Simulation summary

BiBa$_{5}$As$_{2}$ (I4/mcm), neutral point defect V$_{\mathrm{Ba}}$ (4-fold site), 32-atom supercell / GGA-PBEsol (remark: doubtful: it relaxed to a cell whose proportions differ from the given one's by over 8%) / density of states within about 0.4 eV of the Fermi level 0.427 states/eV per atom
SrHN (I4mm), (110) surface, 15.9 Å film / rev-vdW-DF2 (remark: doubtful: it includes the strain energy of another functional's geometry) / surface energy 0.33 J/m²
ZrMgLi$_{2}$Se$_{3}$S (Pm) / PET-MAD-S 1.6 (machine-learned potential) / shear modulus (Hill average) 30.80 GPa / Young's modulus (Hill average) 76.22 GPa / highest zone-centre vibration of the computed cell 337.4 cm⁻¹ / energy of mixing from Li2MgZrSe4 and Li2MgZrS4 in the P2/m structure 8.884 meV/atom / Poisson's ratio (Hill average) 0.237 / longitudinal speed of sound in a polycrystal 4.641 km/s
SnAgNi$_{2}$ (Ama2), (1 0 0) facet, slab thickness = 8.8 Å / HSE / density of states within about 0.2 eV of the Fermi level 0.439 states/eV per atom
GaFeMn (I4mm), (1 1 0) facet, slab thickness = 9.2 Å / GGA-PBEsol (remark: doubtful) / work function 4.61 eV
ZnRhMg (I4/mmm), (0 0 1) facet, slab thickness = 6.8 Å / GGA-PBEsol / work function 3.92 eV
Ir$_{2}$Ti$_{2}$SiGe (P$\bar{6}$m2) / mBEEF / density of states within about 0.4 eV of the Fermi level 0.618 states/eV per atom
Li$_{2}$TeI$_{6}$ (R$\bar{3}$), isolated sheet, 2L / r2SCAN+D3(BJ) / electron affinity 4.33 eV
ZnLaCa (I4mm), (1 1 0) facet, slab thickness = 5.1 Å / r2SCAN+SOC / theoretical band gap 0.00 eV
AgScTe$_{2}$ (R3m), neutral point defect V$_{\mathrm{Te}}$ (6-fold site), 28-atom supercell / HSE / theoretical widest gap near the Fermi level 1.546 eV / theoretical gap between filled and empty levels 1.546 eV
Ti$_{4}$C$_{3}$Bi (R$\bar{3}$m) / GGA-PBEsol / density of states within about 0.2 eV of the Fermi level 0.694 states/eV per atom
SnAl$_{2}$Br$_{6}$ (R3) / HSE06+D3 / volume 35.3 Å³ per atom
ReTl$_{2}$Br$_{6}$ (C2/m) / HSEsol (remark: not the ground state) / electron effective mass 0.75 electron masses
TaInO$_{3}$ (C2/m), (1 0 0) facet, slab thickness = 9.5 Å / HISS / theoretical smallest direct gap 1.647 eV
AlHgSCl (P3m1) / GGA-PBEsol (remark: doubtful: it relaxed to a cell whose proportions differ from the given one's by over 8%) / theoretical smallest direct gap 1.893 eV
Al$_{4}$In$_{2}$PSb$_{5}$ (P1), neutral point defect V$_{\mathrm{Sb}}$ (site 1 of 5), pure-element reservoirs, 24-atom supercell / PET-OMat-S (machine-learned potential) / formation energy 2.74 eV
NaBGeO$_{4}$ (I$\bar{4}$), (1 0 0) facet, slab thickness = 7.2 Å / GGA-PBEsol / electron affinity 2.39 eV
PdNb$_{6}$Ta$_{5}$ (Immm) / r²SCAN / lattice constant a 4.713 Å / lattice constant b 6.558 Å / lattice constant c 13.77 Å
GaZn$_{2}$Sc$_{3}$ (P$\bar{3}$m1), (11$\bar{2}$0) facet, slab thickness = 4.7 Å / HSE / work function 3.71 eV
Ir$_{2}$MnMo (P4/mmm), neutral point defect N$_{\mathrm{i}}$, 32-atom supercell / GGA-PBEsol (remark: doubtful) / net spin moment of the cell 7.876 μB
Sc3CrS6 (R-3) / PBEsol+DMFT / largest lasting moment of a d shell in the paramagnet 3.081 μB / largest instantaneous moment of a d shell 3.297 μB
Cu$_{7}$Ni$_{2}$ (P$\bar{3}$1m), (10$\bar{1}$0) facet, slab thickness = 7.5 Å / GGA-PBEsol / density of states within about 0.2 eV of the Fermi level 0.656 states/eV per atom
BiSr$_{2}$SbO$_{4}$BrCl (Pm) / MACE-MPA-0 (machine-learned potential) / shear modulus (Hill average) 16.79 GPa / Young's modulus (Hill average) 43.45 GPa / highest zone-centre vibration of the computed cell 592.5 cm⁻¹ / energy of mixing from Sr2Sb2O4BrCl and Sr2Bi2O4BrCl in the Pm structure -2.138 meV/atom / Poisson's ratio (Hill average) 0.294 / longitudinal speed of sound in a polycrystal 3.390 km/s
Ti$_{2}$Ga$_{2}$O$_{7}$ (P2$_{1}$/c), (0 1 0) facet, slab thickness = 14.7 Å / HSEsol / electron affinity 3.61 eV